Simulation summary

Al₆P₃As₂Sb [Pmm2]; PBEsol; energy of formation: -0.42 eV/atom
TaPdGe [P6̄m2]; SCAN+rVV10; energy of formation: -0.38 eV/atom
monoclinic AlNbO4 [C2/m]; LDA (remark: doubtful: it includes the strain energy of another functional's geometry); energy of formation: -3.25 eV/atom
V₃SnN [Pm3̄m]; r2SCAN; energy of formation: -0.56 eV/atom
TiW₂RuN₄ [P3̄m1]; r2SCAN+SOC; energy of formation: -0.51 eV/atom
AgCu₂Al₂ [P3m1]; HSE06; energy of formation: -0.12 eV/atom
SrNbSbO₆ [Cm]; MACE-MPA-0+D3(BJ) (machine-learned potential); energy of formation: -2.48 eV/atom
Ge₄SSe₂Te [P4mm]; PET-MAD-S 1.6 (machine-learned potential); energy of formation: -0.10 eV/atom